Calculated properties

Mg2RhSi (P63/mmc) by DFT (r2SCAN) => net magnetic moment μ 0.00 μB/atom
Na2ReO4 (Fd-3m) by DFT (r2SCAN) => net magnetic moment μ 0.14 μB/atom